{"compound": "dissociation of adsorbed CF2CCHC(CF2)OH into CF2CCHC(CF2)O* and H* on Al-terminated θ-CuAl2(001)", "method": "optB88-vdW//rev-vdW-DF2", "remark": "the same calculation in rev-vdW-DF2 missed its lab check", "forward activation barrier from the adsorbed reactant [eV]": 0.83, "Ea,app (from the gas-phase reactant) [eV]": -2.64}
{"compound": "hydroxylated monoclinic ZrO2(-111), with 4.5 bridging OH per nm², carrying the product of O-H* + Ru(EtCp)2 → O-Ru(EtCp)* + EtCpH", "system": "reaction Ru(EtCp)* + H2 → RuH(EtCp)* + H* (with that H on an atom that held the fragment), A = 1.33 nm², P = 10 Pa", "method": "transition-state theory on optB88-vdW//r2SCAN+rVV10", "remark": "not checked against measurements; the precursor's own reaction is doubtful", "log10 of the first-order rate constant for reaction of the adsorbed species, in s⁻¹, at 250 °C": 7.7}
{"compound": "rutile cell of 8 TiO2 formula units in which tin replaces 1 of the titanium atoms", "system": "(110) film coherently strained by +2% in plane, Cm space group", "method": "r2SCAN+rVV10", "remark": "not checked against measurements", "O weight at the valence band maximum (VBM)": 0.99, "relative contribution of Ti orbitals to the CB edge": 0.90, "relative contribution of O orbitals to the CB edge": 0.06}
{"compound": "H_i defect in amorphous Ga-Zn oxide, cation ratio Ga:Zn = 1:5", "system": "150-atom cell, configuration 6, Fermi energy at the conduction band edge, ½H2 reference", "method": "HSE06 hybrid DFT", "remark": "a learned potential made the glass; not checked against measurements; includes a lasting rearrangement of the glass", "E_form at the most stable site (OH beside 2 trapped e⁻, q = -1) [eV]": 0.46}